Computed values

r2SCAN gives O adatom on Si-terminated CoSi2(100) (fluorite structure), one per surface cell (lateral cell area of 113 Å²) (remark: the bare face reconstructs in this cell) a d(Si–O), mean over bonds between added atoms and substrate of 1.68 Å.

r2SCAN on r2SCAN+rVV10 geometries gives an O atom (bonded to C and Hf, and to Hf of the surface) of intact adsorbed Hf(MeCp)2Me(OMe) on hydroxylated monoclinic HfO2 (-111) facet with 2.3 terminal OH and 2.3 μ-OH groups per nm² (coverage = 0.76/nm2) an atoms-in-molecules (AIM) charge on O in the ground state of -1.23 e, a Bader charge on core-ionised O, counting the hole's positive charge of -0.74 e and an adsorbate's uptake of Bader electrons in response to core ionisation (overstates the charge transfer) of 0.18.

RPBE//rev-vdW-DF2 predicts that the elementary step TiBr4* + SiH3* → TiBr3* + SiH3Br* on Si-terminated C54-TiSi2(111) (remark: this method puts whole depositions too far uphill; a pose with a barely broken bond is lower) has a ΔE_rxn (species adsorbed separately) of 0.03 eV.

PBE0-D3(BJ)//ωB97X-D3(BJ) gives the gas-phase dissociative electron attachment e⁻ + SiF3(SMe) → SiF2(SMe) + F⁻ (remark: not checked against measurements) a thermodynamic threshold (T = 0 K) of 3.36 eV.

r2SCAN-D4//ωB97X-D3(BJ) gives the reactant complex of the gas-phase ligand exchange MoO2F2 + Al(CH3)3 → MoO2(CH3)F + Al(CH3)2F (singlet) (remark: not checked against measurements) an enthalpy minus the summed enthalpies of the isolated reactants, all at 298 K of -62.5 kJ/mol.

transition-state theory on rev-vdW-DF2//r2SCAN+rVV10 gives the reaction MoCl5 → MoCl4* + Cl* at a full inhibitor layer of 2,2,6,6-tetramethyl-3,5-heptanedione (enol) (bound by Hthd → C11H19O2* + ½ H2; 1.3 per nm²), less one molecule per cell, on bare W(110) (1.48 nm² cell, gas at 10 Pa) (remark: not checked against measurements; an unconfirmed saddle; with estimated vibrations) a log10 of the reactive sticking coefficient at 400 °C of 0.0.

ωB97X-D3(BJ) gives gaseous ClO3F⁻ (doublet, anion of: fluorotrioxochlorine) a Hirshfeld charge q(Cl) of 0.52 e, a Hirshfeld charge per O atom of -0.35 e, a Hirshfeld charge q(F) of -0.46 e, a Hirshfeld Nα − Nβ for the Cl atom of 0.24, a Hirshfeld spin population on each O atom of 0.12 and a Hirshfeld Nα − Nβ for the F atom of 0.40.

r2SCAN+rVV10 gives SiMe3Cl adsorbed on bare Ge(100), with buckled dimers (p(2×2)) (not dissociated, surface concentration 0.78E14 cm-2) (remark: this method missed its lab check) an E_slab+ads − E_slab − E_ads,free of -0.61 eV.

RPBE//r2SCAN+rVV10 gives the reaction O-HfCl3* + H2O + H2O → O-HfCl2(OH)* + HCl + H2O (co-reactant's ligand exchange; following O-H* + HfCl4 → O-HfCl3* + HCl; the grafted Hf is bonded to one O and one OH of the surface) on α-cristobalite SiO2(101) with 4.9 single Si-OH groups per nm² (in-plane supercell area 1.63 nm²) (remark: not checked against measurements) a co-adsorption energy of both molecules before reaction, negative if bound of -0.86 eV, a reaction energy from separated reactants to separated products of 0.23 eV, a reaction energy from separated reactants to adsorbed products, before desorption of -0.05 eV and a desorption energy E_des of both volatile products of 0.28 eV.

ωB97M-V predicts that the gas-phase reaction AsH2I → AsH + HI (remark: spin-contaminated) has an absolute value of the TS imaginary frequency of 460 cm-1, an As-H distance of the breaking bond at the TS of 1.898 Å, an As-I distance of the breaking bond at the TS of 3.630 Å and a forming I-H bond length in the transition state of 1.744 Å.

r2SCAN gives Hf-site Pt in ordered Hf0.5Zr0.5O2 (Pc, no. 7) (net spin moment: 1 μB for charge -3, 0 μB for charge -4) (remark: it has rearranged away from the named sites; one charge is never the lowest (negative U); one vibration describes it poorly; the host also self-traps holes; such barriers missed their lab check, and real ones can be far lower) a classical h⁺ capture barrier (CCD curve crossing, q_initial = -4) of 1.31 eV and a Marcus-theory energy barrier to hole capture, initial charge -4 of 0.41 eV.

scalar-relativistic r2SCAN predicts that an isolated neutral Na–Al atom pair (lowest-energy state found, separate α and β spatial orbitals) has a number of spin-up minus spin-down electrons with the atoms 0.35 Å apart of 0.00, a number of spin-up minus spin-down electrons with the atoms 0.4 Å apart of 0.00, a number of spin-up minus spin-down electrons with the atoms 0.45 Å apart of 0.00, a number of spin-up minus spin-down electrons with the atoms 0.5 Å apart of 0.00, a number of spin-up minus spin-down electrons with the atoms 0.6 Å apart of 2 and a number of spin-up minus spin-down electrons with the atoms 0.7 Å apart of 2.

r2SCAN gives an In atom (neighbours O at 2.17, 2.19, 2.21, 2.29, 2.29 and 2.34 Å; nearest metal Ga at 3.18 Å; 2.3 Å from the defect) at an O vacancy holding one H (charge 0; as H on metal; the missing O was bonded to 1 In, 2 Ga and 1 Zn; nearest metals Ga at 1.8 Å, Zn at 2.1 Å, In at 2.3 Å, Ga at 2.5 Å and Ga at 3.5 Å) in amorphous indium gallium zinc oxide with an atomic ratio of In:Ga:Zn = 1:4:1 (remark: not checked against measurements; a learned potential made the glass; it may ionize in a larger cell; this method's Ga and In couplings were 30 to 70% too small in two measured radicals; the isotropic part lacks core polarization; this form is never the stable one in HSE06) a ¹¹⁵In hyperfine tensor average (Axx + Ayy + Azz)/3 of 284 MHz, a ¹¹⁵In hyperfine interaction along the principal axis of weakest coupling of 282 MHz, a ¹¹⁵In A-tensor principal value (middle by absolute value) of 282 MHz and a strongest principal hyperfine coupling to the indium-115 nucleus of 287 MHz.

scalar-relativistic r2SCAN predicts that an isolated neutral Fe–Bi atom pair (energetically most favorable electronic state identified) has a highest occupied one-electron energy level at an internuclear separation of 2.4 Å of -4.72 eV.

r2SCAN+rVV10 gives H/Cu(110) with 16.7 H atoms nm⁻² adsorbed on the originally clean surface (0.72 nm² slab cell) (remark: a rebuilt layer, which a real surface needn't reach; from a provisional projection) a baseline mean ICOHP per surviving Cu–Cu back bond, prior to modification, surface Cu that goes on to bond 3 added H of -0.90 eV and a ⟨ICOHP⟩ of intact Cu–Cu backbonds, after modification, surface Cu with 3 added H of -0.67 eV.

CCSD(T)//ωB97X-D3(BJ) predicts that the Cl⁻ + Ir(CO)3⁺ ion-pair channel of gas-phase IrCl(CO)3 under electron impact (remark: not checked against measurements) has a thermodynamic threshold (T = 0 K) of 8.09 eV.